First-principles data

With HSE06, we obtain for the (111̄) surface plane of CuZn₃O(PO₄)₂ (C2/m, No. 12) (O-terminated, with O (out of ZnO), Zn (out of ZnO) and P beneath, from the bulk band edges) an ionization energy of 7.7 eV. Calculations on the (110) surface plane of europium aluminum borate (EuAl₃(BO₃)₄) (C2, No. 5) (O-terminated, with O and Al beneath, from the bulk band edges) with HSE06 yield an ionization energy of 8.7 eV. With r2SCAN, we obtain for the (10-2) surface of AgSnF5 (C2/c) (ending in F over AgSnF3, from the bulk band edges) an ionization energy of 6.7 eV. With HSE06, we obtain for the (100) surface plane of CuAu-I Ga₀.₅Al₀.₅As (GaAs-terminated, with AlAs beneath, from the bulk band edges) an ionization energy of 5.6 eV. With r2SCAN+rVV10, we obtain for the (100) surface of MgHg3Te4 (Pmn21) (ending in MgHgTe2 over Hg2Te2, from the bulk band edges) an ionization energy of 5.2 eV. With r2SCAN, we obtain for the (101) surface of NbP2S8 (P-4n2) (ending in 2 S over S, S, S, P (out of PS) and S, from the bulk band edges) an ionization energy of 6.2 eV. Calculations on the (101̄7) surface plane of YScN₂ (R3̄m, No. 166) (terminated by a half layer of Y, with N beneath, from the bulk band edges) with HSE06 yield an ionization energy of 3.0 eV. With r2SCAN+U, we obtain for the (001) surface plane of Ba₂Ti₆O₁₃ (C2/m, No. 12) (terminated by Ba (out of BaTi), with O beneath, from the bulk band edges) an ionization energy of 2.2 eV. With r2SCAN+rVV10, we obtain for the (110) surface plane of ordered In₀.₁₂₅Ga₀.₈₇₅Sb (F4̄3m, No. 216) (Ga₄Sb₄-terminated, with InGa₃Sb₄ beneath, from the bulk band edges) an ionization energy of 4.7 eV. Calculations on the (110) surface plane of Ag₂Ga₂Te₃S (C2, No. 5) (S-terminated, with Ga beneath, from the bulk band edges) with HSE06 yield an ionization energy of 5.8 eV. Calculations on the (102̄) surface plane of BaMnFeF₇ (P2₁/c, No. 14) (F-terminated, with F, F and F beneath, from the bulk band edges) with r2SCAN+U yield an ionization energy of 6.5 eV. With HSE06, we obtain for the (101̄1) surface plane of YNb₃S₆ (P6₃/mcm, No. 193) (Nb-terminated, with S, S, Nb, S and Y beneath, from the bulk band edges) an ionization energy of 4.0 eV. With r2SCAN, we obtain for the (111) surface of C (Fd-3m) (ending in C over C, from the bulk band edges) an ionization energy of 7.1 eV. When it is measured, the ionisation energy is 6.25 eV (diamond, single crystal, (111) face, 2x1 reconstruction). Calculations on the (010) surface plane of double perovskite lanthanum magnesium titanate (terminated by 2 O, with La beneath, from the bulk band edges) with HSE06 yield an ionization energy of 7.2 eV. Calculations on the (001) surface of CoSi3P3 (P21) (ending in Si over SiP, from the bulk band edges) with r2SCAN yield an ionization energy of 5.3 eV. With r2SCAN+rVV10, we obtain for the (11-1) surface of Mg2Cd2Te3Se (C2) (ending in Mg over Te, from the bulk band edges) an ionization energy of 5.9 eV.